Simulation summary

Task: estimate the ωB97M-V/SMD//B3LYP-D4 result for the oxidative attack of aqueous HO₂⁻ on the Ge–Si bond of the GeH₂(SiH₃)–SiH₃ cluster model of SiGe (4 further explicit waters, etchant at 1 mol/L, multistep oxidation) (remark: this method missed its lab check; the change with temperature is unreliable; ωB97M-V's barriers for Ge and SiGe are far above those from measured etch rates).
Answer: Gibbs energy of activation at 80 °C taken as the largest increase from the reactants or any preceding minimum 54.0 kJ/mol and log10(k_Eyring/s⁻¹) per bond at 80 °C with 1 mol/L etchant 4.9

Q: What does PBEsol on HSE06 geometries give for a substitutional Ir impurity at the Si site in 4H-carborundum (P6₃mc) (4H polytype, charge 0, spin 1/2, on the hexagonal site of Si, about Cs symmetry, nucleus: Si with 4 C at 1.88 to 1.89 Å, 3.11 Å from the atom with the most spin) (remark: the isotropic part lacks core polarization)?
A: The ²⁹Si isotropic hyperfine coupling constant is -25.9 MHz and the axial component b of the ²⁹Si hyperfine tensor (A∥ = a + 2b) is -1.34 MHz.

Task: estimate the RPBE-D3//r2SCAN+rVV10 result for acetic acid adsorbed on GaN(10-10), with one NH2 on each top Ga and one H on each top N (coverage 1.01 per nm², reacted: split into C2H3O2 (unbound) and H (on N), 1 O-H bond opened) (remark: not checked against measurements; other products may be lower).
Answer: E_ads for reactive adsorption from the gas phase (negative if exothermic) -1.16 eV

Task: estimate the r2SCAN with half a core hole result for an O atom (neighbours In at 2.07 Å (which has 6 O), In at 2.08 Å (6 O), In at 2.11 Å (6 O)) in amorphous In-Ga oxide (In:Ga = 1:1) (defect-free, quenched sample 7, 1 eV broadening, energy scale calibrated to ZnO's measured peak) (remark: not checked against measurements; a learned potential made the glass).
Answer: O K-edge XAS peak cross-section (1st of 3 peaks) 0.80 Mb, O K-edge XAS intensity at the top of peak 2 of 3 (as a cross section) 0.98 Mb and σ_abs at the 3rd of 3 O K-edge peaks 0.54 Mb

Task: estimate the transition-state theory on RPBE with PBEsol's prefactor result for a single Al atom adsorbed at a close-packed step of Ta(110) (remark: the same calculation in r2SCAN+rVV10 missed its lab check on barriers).
Answer: adatom jump rate per path on the terrace at 25 °C 3.7e+06 s⁻¹, adatom jump rate per path on the terrace at 100 °C 6.2e+07 s⁻¹, adatom jump rate per path on the terrace at 250 °C 1.5e+09 s⁻¹ and adatom jump rate per path on the terrace at 400 °C 9.1e+09 s⁻¹

Task: estimate the r2SCAN+rVV10 result for the etch step COF2(g) → COF (on 1 Ga and 1 O) + F (on 2 Zn), with the surface's O-Ga and In-O formed (COF2 breaking its C-F bond) on InGaZnO₄ (amorphous, clean surface) (1.16 nm² cell) (remark: one patch of a glass that a learned potential made; charges from the smooth valence density).
Answer: summed Bader partial charge of the atoms supplied by the gas (after reaction, before product desorption) -0.20 e

Q: What does r2SCAN with HSE06 band edges give for a Mn interstitial in ordered In₀.₁₂₅Al₀.₈₇₅N (Cm) (an ordered alloy) (remark: a lower state may be missing; less sure for a partly filled d or f shell; an unsure finite-size correction; the host's gap may be too narrow)?
A: The (3+/2+) level relative to the valence band maximum is 0.69 eV and the (3+/2+) level's depth below the conduction band minimum is 3.84 eV.

Task: estimate the r2SCAN+rVV10 result for the band of the Al-N stretch of NH2 bonded to Al (mixed with the motion of the slab's own bonds; the lower in wavenumber of 2 such; 5 modes per cell) at the reacting site before the step N-H* + MoO2Cl2 → N-MoO2Cl* + HCl on (NH₂ + H)/AlN(101̄0) at full coverage (one NH₂ atop each surface Al, one H atop each surface N) (0.9 nm² cell).
Answer: mean bond distance of the stretching bonds 1.829 Å and axial component of the bond's Cartesian interatomic force constant 15.4 eV/Å²